{"formula": "Hf-Rh-Ga compound Hf2RhGa2", "sg": "C2/m", "xc": "DFT-r2SCAN", "σ_abs/V for a small spherical nanoparticle in water at λ = 400–700 nm [μm²/μm³]": 18, "σ_abs/V for a small spherical nanoparticle in water at λ = 700–1350 nm [μm²/μm³]": 4.7}
{"formula": "Sr4GeSi3", "sg": "Pmm2", "xc": "DFT-r2SCAN", "σ_abs/V for a small spherical nanoparticle in water at λ = 400–700 nm [μm²/μm³]": 9.8, "σ_abs/V for a small spherical nanoparticle in water at λ = 700–1350 nm [μm²/μm³]": 7.0}
{"formula": "ScRu2GaC", "sg": "Cmcm", "xc": "DFT-r2SCAN", "σ_abs/V for a small spherical nanoparticle in water at λ = 400–700 nm [μm²/μm³]": 13, "σ_abs/V for a small spherical nanoparticle in water at λ = 700–1350 nm [μm²/μm³]": 4.9}
{"formula": "Co5Si", "sg": "Cmmm", "xc": "DFT-r2SCAN", "σ_abs/V for a small spherical nanoparticle in water at λ = 400–700 nm [μm²/μm³]": 16, "σ_abs/V for a small spherical nanoparticle in water at λ = 700–1350 nm [μm²/μm³]": 5.4}
{"formula": "Sc-Ir-Pt compound Sc4IrPt3", "sg": "Pmmm", "xc": "DFT-r2SCAN", "σ_abs/V for a small spherical nanoparticle in water at λ = 400–700 nm [μm²/μm³]": 30, "σ_abs/V for a small spherical nanoparticle in water at λ = 700–1350 nm [μm²/μm³]": 5.1}
{"formula": "Sc-Mg compound Sc3Mg", "sg": "P4/mmm", "xc": "DFT-r2SCAN", "σ_abs/V for a small spherical nanoparticle in water at λ = 400–700 nm [μm²/μm³]": 23, "σ_abs/V for a small spherical nanoparticle in water at λ = 700–1350 nm [μm²/μm³]": 6.7}
{"formula": "S4SbSc5", "sg": "Immm", "xc": "DFT-r2SCAN", "σ_abs/V for a small spherical nanoparticle in water at λ = 400–700 nm [μm²/μm³]": 28, "σ_abs/V for a small spherical nanoparticle in water at λ = 700–1350 nm [μm²/μm³]": 15}
{"formula": "barium bismuth antimonide Ba2Bi3Sb2", "sg": "C2/m", "xc": "r2SCAN+rVV10", "σ_abs/V for a small spherical nanoparticle in water at λ = 400–700 nm [μm²/μm³]": 15, "σ_abs/V for a small spherical nanoparticle in water at λ = 700–1350 nm [μm²/μm³]": 5.0}
{"formula": "Mg-In-Ga compound MgInGa6", "sg": "Pmm2", "xc": "DFT-r2SCAN", "σ_abs/V for a small spherical nanoparticle in water at λ = 400–700 nm [μm²/μm³]": 5.5, "σ_abs/V for a small spherical nanoparticle in water at λ = 700–1350 nm [μm²/μm³]": 1.6}
{"formula": "C", "sg": "P63/mmc", "xc": "r2SCAN+rVV10", "σ_abs/V for a small spherical nanoparticle in water at λ = 400–700 nm [μm²/μm³]": 10, "σ_abs/V for a small spherical nanoparticle in water at λ = 700–1350 nm [μm²/μm³]": 5.8}
{"formula": "magnesium copper germanide Mg2Cu2Ge", "sg": "C2/c", "xc": "DFT-r2SCAN", "σ_abs/V for a small spherical nanoparticle in water at λ = 400–700 nm [μm²/μm³]": 13, "σ_abs/V for a small spherical nanoparticle in water at λ = 700–1350 nm [μm²/μm³]": 4.9}
{"formula": "Sr-Mg-Sn compound Sr3Mg4Sn4", "sg": "Immm", "xc": "DFT-r2SCAN", "σ_abs/V for a small spherical nanoparticle in water at λ = 400–700 nm [μm²/μm³]": 8.6, "σ_abs/V for a small spherical nanoparticle in water at λ = 700–1350 nm [μm²/μm³]": 1.4}